We ran optB88-vdW on As2 Ca1 N4 in Cc, monoclinic and found that its CBM effective mass is 0.37 m0.
We ran HSE06 on CoP2O6 in P-31m (remark: not the ground state; doubtful) and found that its directional harmonic mean hole mass ⟨1/m_h*⟩⁻¹ is 7.768 m0.
We ran TASK on Ag1 O4 V1 Zn1 in I-4, tetragonal and found that its calculated lowest direct band-gap energy E_dir is 2.970 eV.
We ran DD-RSH-CAM on CdGeO3 in R-3 (on the lattice of ZnGeO3) and found that its calculated E_gap is 5.92 eV.
When Cd1 Pb2 Se4 Sn1 in R3m, rhombohedral (+0.8% strain applied along the [0001] axis) is calculated with HSE06, the lattice constant a is 4.248 angstrom, the c lattice constant is 41.87 angstrom, the volumetric mass density is 7.320 g/cm3, the mean nearest-neighbor separation is 2.974 angstrom, the minimum first-shell distance around Sn is 2.995 angstrom and the distance from Sn to its farthest first-shell neighbor is 3.026 angstrom.
We ran PBEsol on Ge1 Mg2 N4 Sn1 in Pmn21, orthorhombic and found that its V/N is 12.8 A^3/atom.
When As1 Lu1 O1 Zn1 in R-3m, rhombohedral is calculated with r2SCAN, the directional harmonic mean hole mass ⟨1/m_h*⟩⁻¹ is 0.311 m0.
When Br5 Hf1 I1 Ru1 in Cm, monoclinic is calculated with r2SCAN+D3(BJ), the ΔH_f is -1.27 eV/atom.
When unstrained Ag2 Cd1 Ge1 S4 (orthorhombic, Pna2_1, Pna21) is measured, the band gap is 2.32 eV. When Ag2 Cd1 Ge1 S4 in I-42m, tetragonal (-1% strain applied along the [100] axis) is calculated with LDA, the calculated E_gap is 0.38 eV.
When Al1 Ga4 P4 Sb1 in Imm2, orthorhombic is calculated with B1WC, the calculated lowest direct band-gap energy E_dir is 1.544 eV.
We ran r2SCANh on Ag1 Se2 Y1 in P3m1, trigonal and found that its calculated lowest direct band-gap energy E_dir is 2.780 eV.
We ran LDA on chalcopyrite ZnSiN2 and found that its Θ_D (elastic) is 771.7 K.
We ran AM05 on LaCo2Si2 in Fmmm and found that its calculated E_gap is 0.00 eV.
When Si3 Sn1 in P3m1, trigonal (-1% strain applied along the [0001] axis) is calculated with GW (G0W0 from r2SCAN), the calculated lowest direct band-gap energy E_dir is 0.689 eV.
We ran PBEsol on BaZrCo2 in P4/mmm and found that its net spin moment is 0.10 Bohr magnetons per atom.
We ran HISS+SOC on Ba2AlNbO6 in Fm-3m and found that its calculated lowest direct band-gap energy E_dir is 5.179 eV.
We ran PBEsol on Ge2 Si2 V1 W1 in C2/m, monoclinic and found that its lowest optical-branch frequency at the BZ center (negative for an imaginary mode) is 164.6 cm-1, its electron-phonon coupling constant λ is 0.193 and its mean free path of electrons at 300 K is 11.04 nm.
We ran WC on Al2 P1 Sb1 in R3m, rhombohedral (ε_biax = +2.4% in the (0001) plane) and found that its calculated lowest direct band-gap energy E_dir is 0.241 eV.
We ran PET-MAD-S 1.6+D3(BJ) (machine-learned potential) on Be1 Hg1 S2 in P-4m2, tetragonal and found that its C44 is 39.58 GPa, its Poisson's ratio (Hill) is 0.317, its polycrystalline longitudinal sound velocity is 4.539 km s⁻¹, its transverse acoustic velocity v_T in polycrystalline form is 2.349 km s⁻¹ and its Θ_D (elastic) is 292.4 K.
We ran PBEsol on Ga5 N1 P4 in Imm2, orthorhombic and found that its transverse acoustic velocity v_T in polycrystalline form is 3.582 km s⁻¹ and its Θ_D (elastic) is 451.0 K.
When ZrSi3CGe3 in Pmm2 is calculated with MACE-MPA-0 (machine-learned potential), the K_0 is 75 GPa.
When Ga1 Ni1 P1 in F-43m, cubic is calculated with PBEsol, the Θ_D (elastic) is 316.0 K.
We ran HSE06 on ZrNbRe2 in P4/mmm and found that its lowest optical-branch frequency at the BZ center (negative for an imaginary mode) is 127.8 cm-1.
When In2GaAl3As6 in P-4m2 is calculated with r2SCAN, the ΔH_f is -0.51 eV/atom.